Calculated properties

- F-43m CdTe(110)/P42/mnm Bi2MgO6(100): r2SCAN+rVV10 with HSE06 band edges Ev(CdTe) - Ev(Bi2MgO6) 0.909 eV, Ec(CdTe) - Ec(Bi2MgO6) 1.13 eV
- I4/m Ga2Te5(100)/P42/mnm MgF2(100): r2SCAN+rVV10 with HSE06 band edges Ev(Ga2Te5) - Ev(MgF2) 5.51 eV, Ec(Ga2Te5) - Ec(MgF2) -2.63 eV
- Fm-3m VH2(111)/R-3c InF3(01-12), lattice match 2: r2SCAN+rVV10 minimum interfacial distance 1.99 Å, interface dipole -1.25 eV
- In4BiAs3 [P-43m]: r2SCAN+rVV10 (remark: with spin-orbit coupling) decomposition energy (negative if stable) 41 meV atom⁻¹